Computed values

According to rev-vdW-DF2, AlBrI adsorbed on Al-terminated Al3Ta(110) has a d_min(Al–Ta), adsorbate Al to surface Ta of 2.61 Å, a shortest Al-Al bond length at the adsorbate/surface interface of 2.92 Å, a d_min(Br–Al), adsorbate Br to surface Al of 2.79 Å, a d_min(I–Al), adsorbate I to surface Al of 3.04 Å, a d_Al–Br of the adsorbed species of 2.40 Å and a d_Al–I of the adsorbed species of 2.61 Å.